Computed values

Crystal & Space group & System & Functional & Result \\
\hline
Sr2PdZn & R3m & neutral Pd-on-Zn antisite, 28-atom cell & DFT (LDA) & density of electronic states g(E) within roughly 0.4 eV on either side of the Fermi level 0.540 states/eV per atom \\
intermetallic W$_{3}$Ru & Pm$\bar{3}$n & Nb$_{\mathrm{W}}$, 1-in-24 replacement & DFT-r2SCAN & density of electronic states g(E) within roughly 0.4 eV on either side of the Fermi level 0.905 states/eV per atom \\
PtAu2 & I4/mmm & neutral Pt vacancy, 27-atom cell & DFT-r2SCAN & density of electronic states g(E) within roughly 0.4 eV on either side of the Fermi level 0.458 states/eV per atom \\
Nb$_{2}$Co$_{12}$P$_{7}$ (niobium cobalt phosphide) & P$\bar{6}$ & V$_{\mathrm{P}}$ (q = 0) (next to 7 Co and 2 Nb), 42-site supercell & DFT-r2SCAN & density of electronic states g(E) within roughly 0.4 eV on either side of the Fermi level 0.533 states/eV per atom; spin polarization around the Fermi energy -3.63 %; net μ$_{spin}$ per cell 18.2 Bohr magnetons; maximum spin magnetic moment on a single atom 1.323 Bohr magnetons \\